Q: What does r²SCAN give for Rh2Pd5Pt5 (space group C2/m)?
A: The Rh local moment is 1.25 Bohr magnetons.

Q: What does r²SCAN give for NiRh4Si2 (space group #166)?
A: The Ni local moment is 0.90 Bohr magnetons.

Q: What does r²SCAN give for ScCo2Al (space group Pmma)?
A: The Sc local moment is -0.16 Bohr magnetons.

Q: What does r²SCAN give for Ni4RhPt7 (space group P-1)?
A: The Rh local moment is 0.68 Bohr magnetons.

Task: estimate the r²SCAN result for V2Ir3Pt (space group #65).
Answer: V local moment 0.84 Bohr magnetons and Pt local moment -0.05 Bohr magnetons

Task: estimate the r²SCAN result for Sc6RhTe2 (space group P-62m).
Answer: Rh local moment 0.06 Bohr magnetons

Task: estimate the r²SCAN result for Mn5Ir (space group #65).
Answer: Ir local moment 0.06 Bohr magnetons

Q: What does r²SCAN give for cementite-type Fe3B?
A: The B local moment is -0.21 Bohr magnetons.

Q: What does r2SCAN+U give for LiNiF4 (space group #14)?
A: The Ni local moment is 0.97 Bohr magnetons.

Task: estimate the r²SCAN result for Ta2FeB2 (space group #71).
Answer: Fe local moment 1.99 Bohr magnetons

Task: estimate the r²SCAN result for CuMg2V2O8 (space group #14).
Answer: Cu local moment 0.67 Bohr magnetons

Q: What does r2SCAN+U give for K2PuF7 (space group #15)?
A: The Pu local moment is 2.74 Bohr magnetons.